## orthorhombic SrCa2Zn (Immm, #71)
DFT (r2SCAN) results
average partial charge on strontium by Bader partitioning: 1.12 e
average partial charge on calcium by Bader partitioning: 0.80 e
average partial charge on zinc by Bader partitioning: -2.72 e

## tetragonal CsK2Mg2F7 (I4/mmm, #139)
DFT (r2SCAN) results
average partial charge on cesium by Bader partitioning: 0.90 e
average partial charge on potassium by Bader partitioning: 0.89 e
average partial charge on magnesium by Bader partitioning: 1.80 e
average partial charge on fluorine by Bader partitioning: -0.90 e

## monoclinic La3PTe2 (C2/m, #12)
r2SCAN+rVV10 results
average partial charge on lanthanum by Bader partitioning: 1.56 e
average partial charge on phosphorus by Bader partitioning: -1.93 e
average partial charge on tellurium by Bader partitioning: -1.38 e

## triclinic C22H16N2O8 (P-1, #2)
r2SCAN+rVV10 results
average partial charge on carbon by Bader partitioning: 0.40 e
average partial charge on hydrogen by Bader partitioning: 0.26 e
average partial charge on oxygen by Bader partitioning: -1.25 e
average partial charge on nitrogen by Bader partitioning: -1.38 e

## NiNb2O6 (P1)
r2SCAN+U results
average partial charge on nickel by Bader partitioning: 1.40 e
average partial charge on niobium by Bader partitioning: 2.87 e
average partial charge on oxygen by Bader partitioning: -1.19 e

## TiPdCu2Zn (P21/m)
DFT (r2SCAN) results
average partial charge on titanium by Bader partitioning: 1.42 e
average partial charge on palladium by Bader partitioning: -0.76 e
average partial charge on copper by Bader partitioning: -0.33 e
average partial charge on zinc by Bader partitioning: 0.00 e

## Ca2MnPuO6 (R-3)
r2SCAN+U results
average partial charge on calcium by Bader partitioning: 1.60 e
average partial charge on manganese by Bader partitioning: 2.01 e
average partial charge on plutonium by Bader partitioning: 2.38 e
average partial charge on oxygen by Bader partitioning: -1.26 e

## orthorhombic Lu2Au (Pnma, #62)
DFT (r2SCAN) results
average partial charge on lutetium by Bader partitioning: 1.42 e
average partial charge on gold by Bader partitioning: -2.85 e

## monoclinic Fe6Si5 (C2/m, #12)
DFT (r2SCAN) results
average partial charge on iron by Bader partitioning: -0.05 e
average partial charge on silicon by Bader partitioning: 0.06 e

## ScMg2Sn3 (Cmmm)
DFT (r2SCAN) results
average partial charge on scandium by Bader partitioning: 1.38 e
average partial charge on magnesium by Bader partitioning: 1.48 e
average partial charge on tin by Bader partitioning: -1.44 e

## monoclinic LiSn2IBr4 (C2/m, #12)
r2SCAN+rVV10 results
average partial charge on lithium by Bader partitioning: 0.91 e
average partial charge on tin by Bader partitioning: 1.16 e
average partial charge on iodine by Bader partitioning: -0.53 e
average partial charge on bromine by Bader partitioning: -0.67 e

## Cu2SbSe3 (C2/m)
r2SCAN+rVV10 results
average partial charge on copper by Bader partitioning: 0.41 e
average partial charge on antimony by Bader partitioning: 0.99 e
average partial charge on selenium by Bader partitioning: -0.60 e

## isoferroplatinum (FePt3)
DFT (r2SCAN) results
average partial charge on iron by Bader partitioning: 1.05 e
average partial charge on platinum by Bader partitioning: -0.35 e

## orthorhombic GdNiIn2 (Cmcm, #63)
DFT (r2SCAN) results
average partial charge on gadolinium by Bader partitioning: 1.44 e
average partial charge on nickel by Bader partitioning: -0.84 e
average partial charge on indium by Bader partitioning: -0.30 e

## monoclinic HfTiCo2Bi2 (Pm, #6)
DFT (r2SCAN) results
average partial charge on hafnium by Bader partitioning: 1.50 e
average partial charge on titanium by Bader partitioning: 1.32 e
average partial charge on cobalt by Bader partitioning: -0.94 e
average partial charge on bismuth by Bader partitioning: -0.47 e

## tetragonal Mg2PdSi2 (P4/mbm, #127)
DFT (r2SCAN) results
average partial charge on magnesium by Bader partitioning: 1.62 e
average partial charge on palladium by Bader partitioning: -1.20 e
average partial charge on silicon by Bader partitioning: -1.02 e

## orthorhombic Cu5Ga3 (Cmmm, #65)
DFT (r2SCAN) results
average partial charge on copper by Bader partitioning: -0.09 e
average partial charge on gallium by Bader partitioning: 0.16 e

## Ca2V2O7 (P-1)
DFT (r2SCAN) results
average partial charge on calcium by Bader partitioning: 1.65 e
average partial charge on vanadium by Bader partitioning: 2.28 e
average partial charge on oxygen by Bader partitioning: -1.12 e

## BaMgPtAg (R3m)
DFT (r2SCAN) results
average partial charge on barium by Bader partitioning: 1.25 e
average partial charge on magnesium by Bader partitioning: 1.47 e
average partial charge on platinum by Bader partitioning: -1.89 e
average partial charge on silver by Bader partitioning: -0.84 e

## K2RuONBr5 (Pnma)
r2SCAN+rVV10 results
average partial charge on potassium by Bader partitioning: 0.87 e
average partial charge on ruthenium by Bader partitioning: 1.15 e
average partial charge on oxygen by Bader partitioning: -0.38 e
average partial charge on nitrogen by Bader partitioning: 0.20 e
average partial charge on bromine by Bader partitioning: -0.54 e

## ZrTi2Pd4Sb4 (I-42m)
DFT (r2SCAN) results
average partial charge on zirconium by Bader partitioning: 1.69 e
average partial charge on titanium by Bader partitioning: 1.49 e
average partial charge on palladium by Bader partitioning: -1.00 e
average partial charge on antimony by Bader partitioning: -0.16 e

## orthorhombic ordered YGa1.5Al0.5 (Fmmm, #69)
DFT (r2SCAN) results
average partial charge on yttrium by Bader partitioning: 1.63 e
average partial charge on gallium by Bader partitioning: -1.35 e
average partial charge on aluminum by Bader partitioning: 0.78 e

## monoclinic Pr3Si2O8Cl (C2/c, #15)
DFT (r2SCAN) results
average partial charge on praseodymium by Bader partitioning: 2.30 e
average partial charge on silicon by Bader partitioning: 3.30 e
average partial charge on oxygen by Bader partitioning: -1.59 e
average partial charge on chlorine by Bader partitioning: -0.76 e

## tau-Ni20AlB14
DFT (r2SCAN) results
average partial charge on nickel by Bader partitioning: 0.07 e
average partial charge on aluminum by Bader partitioning: 2.17 e
average partial charge on boron by Bader partitioning: -0.25 e

## monoclinic Sr4Ru4O11 (Pm, #6)
DFT (r2SCAN) results
average partial charge on strontium by Bader partitioning: 1.61 e
average partial charge on ruthenium by Bader partitioning: 1.59 e
average partial charge on oxygen by Bader partitioning: -1.16 e

## triclinic Li2Ag4P6O18·2H2O (P-1, #2)
DFT (r2SCAN) results
average partial charge on lithium by Bader partitioning: 0.91 e
average partial charge on silver by Bader partitioning: 0.74 e
average partial charge on hydrogen by Bader partitioning: 0.64 e
average partial charge on phosphorus by Bader partitioning: 3.87 e
average partial charge on oxygen by Bader partitioning: -1.53 e

## orthorhombic BaY2TiN4 (Cmcm, #63)
DFT (r2SCAN) results
average partial charge on barium by Bader partitioning: 1.39 e
average partial charge on yttrium by Bader partitioning: 1.99 e
average partial charge on titanium by Bader partitioning: 1.88 e
average partial charge on nitrogen by Bader partitioning: -1.82 e

## tetragonal Ba3Ru2O7 (I4/mmm, #139)
DFT (r2SCAN) results
average partial charge on barium by Bader partitioning: 1.56 e
average partial charge on ruthenium by Bader partitioning: 1.80 e
average partial charge on oxygen by Bader partitioning: -1.18 e

## Y3Ga5O12 (Ia-3d)
DFT (r2SCAN) results
average partial charge on yttrium by Bader partitioning: 2.28 e
average partial charge on gallium by Bader partitioning: 1.95 e
average partial charge on oxygen by Bader partitioning: -1.38 e

## trigonal CaRuF6 (P312, #149)
DFT (r2SCAN) results
average partial charge on calcium by Bader partitioning: 1.72 e
average partial charge on ruthenium by Bader partitioning: 2.25 e
average partial charge on fluorine by Bader partitioning: -0.66 e

## orthorhombic CaYCu4 (Immm, #71)
DFT (r2SCAN) results
average partial charge on calcium by Bader partitioning: 1.38 e
average partial charge on yttrium by Bader partitioning: 1.69 e
average partial charge on copper by Bader partitioning: -0.77 e

## triclinic C14H18Cl2N2Pd (P-1, #2)
r2SCAN+rVV10 results
average partial charge on nitrogen by Bader partitioning: -1.27 e
average partial charge on hydrogen by Bader partitioning: 0.06 e
average partial charge on palladium by Bader partitioning: 0.74 e
average partial charge on carbon by Bader partitioning: 0.13 e
average partial charge on chlorine by Bader partitioning: -0.57 e